Computed values

crystal; symmetry; functional; remark; mean distance from the Cd site to its first shell of neighbours [Å]
monoclinic Cd6Pb2SSe7; Cm; DFT-HSE06; -; 2.840
monoclinic Cd4Pb4S3Se2Te3; Pm; DFT-PBEsol; doubtful: the result may have an error that comes from the set-up or the analysis; 2.940
monoclinic Cd5S3SnTe3; Cm; DFT-PBEsol; -; 2.841
Cd3N2; C2/m; DFT-r2SCAN; -; 2.438
monoclinic Cd3Fe2Y4; P2/m; DFT-r2SCAN; -; 3.397
monoclinic Cd5La2Zn3; C2; DFT-r2SCAN; -; 2.784
monoclinic Cd2Sn2Sr; P2_1/m; DFT-r2SCAN; -; 2.967
monoclinic Au2Cd3Sc2; C2/m; DFT-r2SCAN; -; 3.004
monoclinic Au2Ca2Cd3; C2/m; DFT-r2SCAN; -; 3.164
monoclinic Ag2Au4Cd3; C2/m; DFT-PBEsol; -; 2.911